DFT results

With DFT-PBEsol, we obtain for cubic ordered Ba0.75Sr0.25Cl2 [No. 221] a mean electron effective mass of 0.61 m_e. With SevenNet-l3i5 (machine-learned potential), we obtain for Ba4As2ClBr [P2/m] a formation energy of -1.7 eV/atom. Calculations on orthorhombic Ga2AlN2As [No. 44] with SevenNet-0 (machine-learned potential) yield a formation energy of -0.3 eV/atom. With DFT (r2SCAN), we obtain for monoclinic Pb2Ge3 [No. 12] (remark: doubtful; metallic, and in good metals electrons carry most of the heat; the lattice part leaves out scattering by electrons, so may be too high) a mean lattice thermal conductivity at 300 K of 3.900 W/(m K) and a mean lattice thermal conductivity at 300 K with a single isotope of each element of 3.952 W/(m K).